Calculations on a single Cu adatom on one layer of pseudomorphic Ni on Cu(100) with r2SCAN+rVV10 (remark: not checked against measurements; the added element's arrangement is assumed) yield a hopping diffusion barrier in the easiest direction of 0.674 eV and a barrier for exchange with a surface atom of 0.762 eV.